DFT results

BiMgBaH (P3m1), (11-20) slab, 12.0 Å film
functional: DFT-LDA
CBM depth below vacuum: 3.2 eV

TiSiO4 (P-42_1m), (100) slab, 8.7 Å film
functional: HSE12
CBM depth below vacuum: 4.8 eV

CdK2Cl4 (C2/m), (100) slab, 11.5 Å film
functional: DFT (PBEsol)
CBM depth below vacuum: 2.4 eV

BiScO3 (Pnma), (001) slab, 11.1 Å film
functional: DFT (PBEsol)
CBM depth below vacuum: 2.9 eV

Ba2VO4 (I4/mmm), (001) surface, 19.9 Å film
functional: PBEsol+U+SOC
CBM depth below vacuum: 0.9 eV

Ga2SeS, iodine substitutional on selenium (ISe) in a sheet, 1 in 8
functional: DFT-LDA
remark: doubtful
CBM depth below vacuum: 4.3 eV

In2SrI4 (C2/m), (100) slab, 12.2 Å film
functional: r²SCAN-L
CBM depth below vacuum: 3.1 eV

CsPbCl2Br (P4/mbm), (100) surface, 7.7 Å film
functional: DFT (PBEsol)
CBM depth below vacuum: 3.3 eV

SnTeS4 (P2/m), sheet, 4 layers
functional: HSE12s
CBM depth below vacuum: 5.0 eV

BiGaPd2Ti2 (I-42d), (110) slab, 4.3 Å film
functional: HSE06 hybrid DFT
CBM depth below vacuum: 4.2 eV

LuFrS2 (P6_3/mmc), (11-20) slab, 7.9 Å film
functional: HSE12
CBM depth below vacuum: 1.4 eV

AuSrP (P2_13), (001) slab, 9.8 Å film
functional: r²SCAN+D4
CBM depth below vacuum: 3.5 eV